Calculated properties

With GGA-PBEsol, we obtain for sigma-5 (210)[001] symmetric tilt grain boundary in fcc Ir with O impurity (1 solute atom per 0.83 nm²) (remark: the same calculation in r2SCAN missed its lab check) a min E<sub>seg</sub> vs. substitutional solute in bulk Ir (E<sub>seg</sub> < 0: segregation favored) of -1.55 eV.
Calculations on Ti segregant at the O-terminated Ir(111)/SiO<sub>2</sub>(0001) coincidence interface (SiO<sub>2</sub> as α-quartz) (most stable interstitial configuration, interfacial area of 0.83 nm² per solute, 13:4 surface-cell matching, rotated 13.9°, strains of -0.4% and -0.4% applied to SiO<sub>2</sub>) with r²SCAN (remark: not checked against measurements; an idealized interface, with no sites tried inside the SiO2; the partner has distorted) yield a solute segregation energy, referenced to a substitutional site in bulk Ir (negative values favour segregation) of -2.92 eV.
With r²SCAN, we obtain for Ru at the Ir/TiN coincidence phase boundary with (111) planes facing each other and Ti-terminated TiN (solute at the most open of the Ir sites, 1.02 nm² of interface per solute, matching 16:13 surface unit cells, rotated 13.9°, TiN at 0.8% and 0.8% strain) (remark: not checked against measurements; an idealized interface, with no sites tried inside the TiN) a solute segregation energy, referenced to a substitutional site in bulk Ir (negative values favour segregation) of 0.43 eV.
With GGA-PBEsol, we obtain for Cl at the Ir(111)/3C-SiC(111) coincidence interface with Si-terminated SiC (one solute per 0.77 nm² of interface, lattice-matched at 4:3 surface cells with a 30° twist, mismatch strain of 1.9% and 1.9% taken up by SiC) (remark: not checked against measurements; an idealized interface, with no sites tried inside the SiC) a min E<sub>seg</sub> vs. substitutional solute in bulk Ir (E<sub>seg</sub> < 0: segregation favored) of -1.74 eV.
Calculations on Cl at the coincidence interface of Ir(111) with Ta-terminated WC-type TaN(0001) (most stable interstitial site, one solute atom per 1.02 nm², matched at 16:13 surface cells, rotated by 13.9°, TaN strained by 2.7% and 2.7%) with r²SCAN (remark: not checked against measurements; an idealized interface, with no sites tried inside the TaN) yield a solute segregation energy, referenced to a substitutional site in bulk Ir (negative values favour segregation) of -1.06 eV.
Calculations on Cl at the coincidence interface of Ir(111) with bcc Ta(110) (one solute atom per 0.77 nm², matched at 6:5 surface cells, rotated by 19.5°, Ta strained by 0.8% and -1.3%) with GGA-PBEsol (remark: not checked against measurements; an idealized interface, with no sites tried inside the Ta) yield a min E<sub>seg</sub> vs. substitutional solute in bulk Ir (E<sub>seg</sub> < 0: segregation favored) of -2.10 eV.
With GGA-PBEsol, we obtain for interfacial F in the Ir(111)/Al<sub>2</sub>O<sub>3</sub>(0001) coincidence interface (alpha polymorph of Al<sub>2</sub>O<sub>3</sub>, Al-terminated) (one solute per 0.77 nm² of interface, lattice-matched at 3:1 surface cells with a 30° twist, mismatch strain of -1.1% and -1.1% taken up by Al<sub>2</sub>O<sub>3</sub>) (remark: not checked against measurements; an idealized interface, with no sites tried inside the Al2O3; the cell's two interfaces act on each other across the thin layer) a min E<sub>seg</sub> vs. substitutional solute in bulk Ir (E<sub>seg</sub> < 0: segregation favored) of -2.11 eV.
With r²SCAN, we obtain for Cl solute atom at a CSL interface of Ir(111) and Ti(0001) (Γ = 1/1.02 atoms/nm², 16:13 interface supercell, twisted by 13.9°, Ti lattice strained 2.7% and 2.7%) (remark: not checked against measurements; an idealized interface, with no sites tried inside the Ti; the interface's composition is only metastable; a lower structure may exist; a lower, rearranged form isn't counted) a min E<sub>seg</sub> vs. substitutional solute in bulk Ir (E<sub>seg</sub> < 0: segregation favored) of -2.13 eV.
With r²SCAN, we obtain for phosphorus at the coincidence-lattice interface of iridium (111) with the (0001) face of β-phase Si<sub>3</sub>N<sub>4</sub> (solute substitution for Ir at a distance of 0.4 Å from the interface plane, one solute per 1.60 nm², 25:3 surface-cell coincidence, 30° rotation, strain on Si<sub>3</sub>N<sub>4</sub> 3.2% and 3.2%) (remark: not checked against measurements; an idealized interface, with no sites tried inside the Si3N4) a solute segregation energy, referenced to a substitutional site in bulk Ir (negative values favour segregation) of -1.98 eV.
With r2SCAN+rVV10, we obtain for Th at the Ir(111)/bilayer graphene coincidence interface (0.83 nm² per solute atom, 13:16 coincidence of surface unit cells, 13.9° in-plane rotation, strain in graphene of -0.5% and -0.5%) (remark: not checked against measurements; an idealized interface, with no sites tried inside the graphene) a min E<sub>seg</sub> vs. substitutional solute in bulk Ir (E<sub>seg</sub> < 0: segregation favored) of -5.03 eV.